Q: What does HSE06 give for Fe3ZnC (space group Pm-3m) (remark: doubtful: the cells may differ in a second way, such as a distortion that only some of them made, so their differences needn't come from the stated change)?
A: The electronic density of states near the Fermi level (within about 0.4 eV) is 0.425 states/eV per atom, the spin polarization near EF is -66.16 % and the largest single-site spin moment (m_max) is 2.950 Bohr magnetons.

Q: What does r2SCAN+rVV10 give for Mn substituting for Ta (site 2 of 2) in 6R-TaSe2 (space group R3m) (1 in 8)?
A: The electronic density of states near the Fermi level (within about 0.4 eV) is 0.413 states/eV per atom, the spin polarization near EF is -11.45 %, the net spin magnetisation per cell is 2.864 Bohr magnetons and the largest single-site spin moment (m_max) is 3.637 Bohr magnetons.

Task: estimate the HSE06 result for Pd incorporated on the Ru sublattice in cubic NdRu4Sb12 (space group Im-3) (Pd doping level: 12.5%).
Answer: electronic density of states near the Fermi level (within about 0.4 eV) 0.153 states/eV per atom, spin polarization near EF 67.36 %, net spin magnetisation per cell 6.001 Bohr magnetons and largest single-site spin moment (m_max) 3.149 Bohr magnetons

Q: What does GGA-PBEsol give for Au incorporated on the Ni sublattice in tetragonal Fe3Ni (space group I4/mmm) (1/9 substitution) (remark: doubtful: two programs disagree under PBEsol)?
A: The electronic density of states near the Fermi level (within about 0.4 eV) is 1.277 states/eV per atom and the spin polarization near EF is -13.43 %.

Task: estimate the LDA result for Pt incorporated on the Ru sublattice in tetragonal SrRuIrSi2 (space group I-4m2) (1/5 substitution).
Answer: electronic density of states near the Fermi level (within about 0.4 eV) 0.350 states/eV per atom

Q: What does r²SCAN give for cubic LaYMn2Al6 (space group Fm-3m)?
A: The electronic density of states near the Fermi level (within about 0.4 eV) is 0.339 states/eV per atom, the G_Hill is 54.72 GPa, the isotropic Young's modulus in the Voigt–Reuss–Hill (VRH) scheme is 137.3 GPa, the energy of mixing ΔE_mix (reference states: LaMnAl3 and YMnAl3, both in space group Pm-3m) is 3.372 meV per atom, the Poisson's ratio (Voigt–Reuss–Hill average) is 0.254 and the longitudinal acoustic velocity (polycrystalline average) is 6.165 km s⁻¹.

Task: estimate the r²SCAN result for a neutral Ne interstitial in Y2Zn3Ge (space group Fmmm) (36-atom cell).
Answer: electronic density of states near the Fermi level (within about 0.4 eV) 0.432 states/eV per atom

Q: What does vdW-DF give for monoclinic Zr3Ti2O5 (space group C2/m) (remark: doubtful: the average over energy may be far from the value at the Fermi level itself, and can even change the other way)?
A: The electronic density of states near the Fermi level (within about 0.4 eV) is 0.445 states/eV per atom.

Task: estimate the HSE06+D3(BJ) result for HfTaSn2S8 (space group C2/m).
Answer: electronic density of states near the Fermi level (within about 0.4 eV) 0.157 states/eV per atom

Task: estimate the r²SCAN result for a neutral Ta vacancy defect in tetragonal TaNbC2 (space group P4/nmm) (cell size N_atoms = 32).
Answer: electronic density of states near the Fermi level (within about 0.4 eV) 0.303 states/eV per atom

Q: What does r²SCAN give for Y at a substitutional site in alpha-tantalum (1/32 substitution)?
A: The electronic density of states near the Fermi level (within about 0.4 eV) is 1.262 states/eV per atom.

Q: What does WC give for orthorhombic HfZr5VSb2 (space group Amm2)?
A: The electronic density of states near the Fermi level (within about 0.4 eV) is 0.846 states/eV per atom.

Task: estimate the BEEF-vdW result for FeMo3B4 (space group Pm).
Answer: electronic density of states near the Fermi level (within about 0.4 eV) 0.623 states/eV per atom, spin polarization near EF -7.83 % and largest single-site spin moment (m_max) 1.581 Bohr magnetons

Task: estimate the GGA-PBEsol result for a neutral Ru vacancy defect in orthorhombic La2Ru2Al (space group Immm) (cell size N_atoms = 35).
Answer: electronic density of states near the Fermi level (within about 0.4 eV) 0.741 states/eV per atom

Task: estimate the rev-vdW-DF2 result for a neutral Y-on-Pt antisite defect in tetragonal Y2Pt2Bi (space group P4/mbm) (cell size N_atoms = 30) (remark: doubtful).
Answer: electronic density of states near the Fermi level (within about 0.4 eV) 0.485 states/eV per atom

Task: estimate the r2SCAN+SOC result for rhombohedral La2PtAl3 (space group R-3m).
Answer: electronic density of states near the Fermi level (within about 0.4 eV) 0.541 states/eV per atom

Task: estimate the OFR2 result for a neutral W vacancy defect (site 1 of 2) in orthorhombic TaW3Mo4 (space group Pmmm) (cell size N_atoms = 32).
Answer: electronic density of states near the Fermi level (within about 0.4 eV) 0.590 states/eV per atom

Task: estimate the BEEF-vdW result for monoclinic Co4Fe4PdPt3Ni4 (space group C2/m).
Answer: electronic density of states near the Fermi level (within about 0.4 eV) 0.911 states/eV per atom, spin polarization near EF -62.57 % and largest single-site spin moment (m_max) 2.798 Bohr magnetons

Task: estimate the r²SCAN result for a neutral Cu vacancy defect in triclinic LaCu2Zn10 (space group P-1) (cell size N_atoms = 26).
Answer: electronic density of states near the Fermi level (within about 0.4 eV) 0.355 states/eV per atom

Q: What does r²SCAN give for rhombohedral Co3Ag2Cu2 (space group R3m)?
A: The electronic density of states near the Fermi level (within about 0.4 eV) is 0.571 states/eV per atom, the spin polarization near EF is -53.67 % and the largest single-site spin moment (m_max) is 2.030 Bohr magnetons.

Q: What does HSE06 give for As incorporated on the S sublattice (next to 1 Ag and 3 In) in orthorhombic silver indium sulfide (space group Pmn2_1) (1/16 substitution)?
A: The electronic density of states near the Fermi level (within about 0.4 eV) is 0.107 states/eV per atom.

Task: estimate the r2SCAN+SOC result for monoclinic Ba3Zn2Sn2 (space group C2/m).
Answer: electronic density of states near the Fermi level (within about 0.4 eV) 0.560 states/eV per atom

Task: estimate the SG4 result for hexagonal Hf4GaC2Se (space group P-6m2).
Answer: electronic density of states near the Fermi level (within about 0.4 eV) 0.250 states/eV per atom

Q: What does r²SCAN give for Ge incorporated on the Si sublattice (next to 2 Si) in orthorhombic Y3Si4 (space group Cmcm) (1/16 substitution)?
A: The electronic density of states near the Fermi level (within about 0.4 eV) is 0.336 states/eV per atom.